We ran DFT-PBEsol on the (001) surface of TaRh in P4/nmm (11.9 Å film) and found that its electron work function is 3.8 eV. When a (110)-oriented surface of Co2Fe3Ni3 in No. 99 (film 8.6 angstroms in thickness) is calculated with GAM, the electron work function is 4.3 eV. We ran DFT-PBEsol on a (100) slab of Pd2Sb2Sr (around 14 Å in thickness) and found that its electron work function is 4.1 eV. We ran BLYP on a (010)-oriented surface of AgGaSr2 in No. 38 (film 6.8 angstroms in thickness) and found that its electron work function is 1.7 eV. We ran DFT-HSE06 on a (010)-oriented surface of In6Mg5Sr in No. 65 (film 21.2 angstroms in thickness) and found that its electron work function is 3.8 eV. We ran DFT-HSE06 on the (10-10) surface of Mg3La3Au2In in P-62m (13.1 Å film) and found that its electron work function is 2.8 eV. When a (100) film of HfZrTa2Si2 (about 8 Å thick, with Mo for the outermost Ta) is calculated with DFT-HSE06 (remark: doubtful), the electron work function is 4.2 eV. When a (110) film of Ca2PdAu (about 10 Å thick, with Sc for the outermost Ca) is calculated with DFT-r2SCAN, the electron work function is 3.5 eV.